DFT results

MgRu$_2$O$_6$ in No. 136 was studied in PBEsol+U, where its high-frequency dielectric constant ε$_∞$ equals 15.0, its ionic contribution to the dielectric constant equals 12.3, its optical index n equals 3.87, its optical birefringence equals 0.302, its reflectance in the transparent region below the gap equals 0.347 and its optical polarizability equals 18.7 Å³ per formula unit.